HISS gives the (11-20) surface of La2CoSi in R3m (6.1 Å film) a work function of 2.7 eV. HSE06 gives a (0 0 1)-oriented surface of YCu4P2 in P42/mnm, #136 (9.4 Å slab) a work function of 3.8 eV.